rev-vdW-DF2 gives V3BiSb [R-3m] (remark: doubtful: it includes the strain energy of another functional's geometry) an enthalpy of mixing ΔH_mix from the R-3m end members V3Sb2 and V3Bi2 of 20.36 meV/atom.